Simulation summary

BaZnAlSi2 (1 0 0) (space group I-4m2), thickness t = 6.7 Å | HSEsol (remark: doubtful: it includes the strain energy of another functional's geometry) | E_surf: 0.82 J m-2
HfNb6Mo2 (0 0 1) (space group C2/m), thickness t = 9.3 Å | DFT (PBEsol) | E_surf: 2.58 J m-2
Hg3SeTe2 (0 1 0) (space group Imm2), thickness t = 20.3 Å | DFT (LDA) (remark: doubtful: it includes the strain energy of another functional's geometry) | E_surf: 0.31 J m-2
K2PbSSe (0 1 0) (space group P21/m), thickness t = 10.8 Å | PET-OMat-S (machine-learned potential) | E_surf: 0.20 J m-2
MgHgSe2 (space group I-42d), (110) surface, 4.2 Å film | hybrid DFT (HSE06) | E_surf: 0.25 J m-2
Sr2AlGeP (0 1 0) (space group P21/m), thickness t = 8.5 Å | HISS (remark: doubtful: it includes the strain energy of another functional's geometry) | E_surf: 0.68 J m-2
BaCuSi (space group P-6m2), (11-20) surface, 12.3 Å film | DFT (r2SCAN) | E_surf: 0.80 J m-2
ZnGaBi (1 1 0) (space group F-43m), thickness t = 13.9 Å | DFT (PBEsol) | E_surf: 0.51 J m-2
wolframite-type MgMoO4 (space group P2/c), (001) surface, 9.8 Å film | DFT (r2SCAN) | E_surf: 0.94 J m-2
CoNiCu2 (11-20) (space group R-3m), thickness t = 7.4 Å | DFT (r2SCAN) (remark: doubtful: it includes the strain energy of another functional's geometry) | E_surf: 2.19 J m-2
Fe4CoPdNi2 (1 0 0) (space group I4mm), thickness t = 7.2 Å | DFT (r2SCAN) | E_surf: 2.25 J m-2
HgTl2SnI4 (0 1 0) (space group C2/m), thickness t = 9.3 Å | DFT (PBEsol) | E_surf: 0.16 J m-2
Sc2CoIn (1 1 0) (space group P4/mmm), thickness t = 6.7 Å | DFT (r2SCAN) | E_surf: 1.44 J m-2
Mg3Y3RhPd2 (10-10) (space group P-62m), thickness t = 6.3 Å | r²SCAN+D3(BJ)-ATM | E_surf: 1.35 J m-2
Ga3NP2 (0 1 0) (space group Imm2), thickness t = 16.4 Å | hybrid DFT (HSE06) | E_surf: 0.84 J m-2
MoPd2 (space group R-3m), (0001) surface, 20.2 Å film | DFT (PBEsol) | E_surf: 1.38 J m-2
SnF3 (0 0 1) (space group Fm-3m), thickness t = 13.0 Å | hybrid DFT (HSE06) | E_surf: 0.13 J m-2
ScPtAgZn (1 1 0) (space group F-43m), thickness t = 6.8 Å | DFT (PBEsol) | E_surf: 1.28 J m-2
Ba2Ca7 (10-10) (space group P-31m), thickness t = 11.9 Å | DFT (r2SCAN) | E_surf: 0.47 J m-2
Mg2HgS3 (0 1 0) (space group Fdd2), thickness t = 18.2 Å | PET-OMat-S (machine-learned potential) | E_surf: 0.38 J m-2
YNbO4 (0 1 0) (space group P2/c), thickness t = 16.2 Å | MACE-MPA-0 (machine-learned potential) | E_surf: 1.09 J m-2
Sc2TiRu3Si3 (0 1 0) (space group Amm2), thickness t = 5.8 Å | hybrid DFT (HSE06) (remark: doubtful: it includes the strain energy of another functional's geometry) | E_surf: 2.42 J m-2
Ti2NbMo3 (0 1 0) (space group Amm2), thickness t = 6.5 Å | hybrid DFT (HSE06) (remark: doubtful: it includes the strain energy of another functional's geometry) | E_surf: 2.74 J m-2
Sc4GaAlN2 (11-20) (space group P-6m2), thickness t = 6.4 Å | PET-OMAD-S (machine-learned potential) | E_surf: 1.49 J m-2
TaPt2Ni (1 0 0) (space group Pmmn), thickness t = 11.0 Å | DFT (r2SCAN) | E_surf: 2.18 J m-2
Zr2TaFe (space group P4mm), (110) surface, 4.4 Å film | DFT (r2SCAN) | E_surf: 1.83 J m-2
Sc4PtIn3 (space group P4/mmm), (110) surface, 9.1 Å film | AM05 (remark: doubtful: it includes the strain energy of another functional's geometry) | E_surf: 1.18 J m-2
Ta3Mo3C4 (space group P4mm), (110) surface, 4.4 Å film | DFT (r2SCAN) | E_surf: 1.80 J m-2
RhAu3Cu4 (space group C2/m), (100) surface, 4.0 Å film | DFT (PBEsol) | E_surf: 1.68 J m-2
Cs4PtO4 (0 1 0) (space group C2/m), thickness t = 13.2 Å | DFT (PBEsol) | E_surf: 0.44 J m-2
KMnSbI6 (11-20) (space group P312), thickness t = 7.6 Å | DFT (PBEsol) | E_surf: 0.09 J m-2
Ti6C2O (space group P42/mnm), (001) surface, 9.2 Å film | HSEsol (remark: doubtful: it includes the strain energy of another functional's geometry) | E_surf: 3.53 J m-2